1. B3 MgSe, W_Mg, 1 in every 27 substituted: r²SCAN total spin magnetic moment of the cell 4 μB, largest on-site spin moment 2.502 μB
2. Rh, (001) surface slab, ~9 Å thick, outermost Rh replaced by Pt: PBEsol mean density of states in a window of roughly ±0.2 eV centred on E_F 1.523 states/eV per atom
3. Mo1 V5 (space group P-3m1), W_V (site 1 of 3), 1 in every 30 substituted: HSEsol (remark: doubtful: it relaxed to a cell whose proportions differ from the given one's by over 8%) mean density of states in a window of roughly ±0.4 eV centred on E_F 0.859 states/eV per atom
4. rock-salt InP, Fe_In, doped with 12.5% iron: PBEsol mean density of states in a window of roughly ±0.4 eV centred on E_F 0.667 states/eV per atom, DOS spin polarization near E_F -17.73 %, total spin magnetic moment of the cell 1.497 μB, largest on-site spin moment 1.305 μB
5. ordered LaNiGe0.5Si0.5 (space group P4mm), Ni_Ge (q = 0), 24-atom supercell, referenced to the pure elements: PBEsol defect formation enthalpy ΔH_f 1.78 eV
6. ordered Ba0.5Ca0.5S (space group P6_3/mmc), (11-20) face, 8.3 Å slab: HISS calculated energy gap 3.45 eV
7. Bi2 Ca2 S1 Sr2 (space group I4/mmm), (100) face, 12.9 Å slab: HSE06 E_vac − E_CBM 2.98 eV
8. Mg1 Rh1 Si2 (space group Cmcm): LDA mean density of states in a window of roughly ±0.2 eV centred on E_F 0.292 states/eV per atom
9. Mo2 Nb1 S8 V1 (space group Cm): TASK mean density of states in a window of roughly ±0.4 eV centred on E_F 0.476 states/eV per atom
10. La2Cr2C3 (space group C2/m): HSE06 mean density of states in a window of roughly ±0.4 eV centred on E_F 0.453 states/eV per atom
11. La1 Mg2 Ni9 (space group R-3m), V_Ni (q = 0) (site 2 of 3), supercell size: 36 atoms: r²SCAN average outward breathing displacement of the defect's nearest neighbours 0.034 Å, maximum change in position of a host atom 0.246 Å
12. Ge1 Sc1 Tb1 (space group I4/mmm), (001) face, 7.7 Å slab: r²SCAN magnetic moment 1.89 μ_B/atom
13. Co8 N1 (space group Fm-3m): PBEsol C44 134.0 GPa, largest on-site spin moment 1.914 μB, VRH Poisson's ratio 0.301, longitudinal wave velocity of the polycrystalline aggregate 6.664 km s⁻¹, speed of sound (shear waves, polycrystal) 3.556 km s⁻¹, Debye temperature from elastic constants 550.7 K
14. Au1 Br2 Cl1 K3 Rb1 (space group Pm): rVV10 (remark: doubtful: it includes the strain energy of another functional's geometry) Rb4AuBr2Cl–K4AuBr2Cl mixing energy (P2/m endmembers as reference) 1.476 meV atom⁻¹
15. Cd7 S1 Se2 Te4 (space group Cm), V_Cd (q = 0) (site 3 of 7), supercell size: 28 atoms: r²SCAN average outward breathing displacement of the defect's nearest neighbours -0.201 Å, maximum change in position of a host atom 0.390 Å
16. ordered Ba0.5Sr0.5GeN2 (space group I-4): SCAN (remark: doubtful: it includes the strain energy of another functional's geometry) ΔH_f -0.62 eV atom⁻¹
17. Au3 In3 Pd2 (space group P31m): r²SCAN mean density of states in a window of roughly ±0.4 eV centred on E_F 0.229 states/eV per atom
18. S1 Sc1 (space group P6_3/mmc), (11-20) face, 9.0 Å slab: LDA (remark: doubtful: it includes the strain energy of another functional's geometry) surface energy σ 1.40 J m⁻²
19. ordered Cd0.4Hg0.2Zn0.4Se (space group R3m), (11-20) face, 8.3 Å slab: HISS (remark: doubtful: it includes the strain energy of another functional's geometry) surface energy σ 0.29 J m⁻²
20. Al1 Ba2 Pd6 Sb1 (space group R-3m), (11-20) face, 13.7 Å slab: r²SCAN mean nearest-neighbour distance 2.644 Å, minimum atomic pair distance r_min 2.472 Å
21. Hf1 Pt4 S4 Se6 (space group Cm): MACE-MPA-0+D3(BJ) (machine-learned potential) (remark: without LO-TO splitting) highest Γ-point phonon frequency 328 cm⁻¹
22. half-Heusler ErPtSb, (110) face, 4.6 Å slab: PBEsol mean density of states in a window of roughly ±0.2 eV centred on E_F 2.839 states/eV per atom, DOS spin polarization near E_F -81.27 %, largest on-site spin moment 2.487 μB
23. Ge3 Y5 (space group P6_3/mcm), Pt_Ge, 1 in every 12 substituted: PBEsol mean density of states in a window of roughly ±0.4 eV centred on E_F 0.715 states/eV per atom
24. V3 W5 (space group P4/mmm): r²SCAN V/N 14.8 Å³ per atom